Computed values

At the SCAN level, a neutral vacant O site (VO) (next to 1 W) in WO₃ [Cmcm] (32-atom cell, W-rich) (remark: doubtful: it includes the strain energy of another functional's geometry) shows an E_f of 1.73 eV.